DFT results

Calculations on CsIn6Sn (#166) with r2SCAN yield a volume of 34.0 Å³/atom.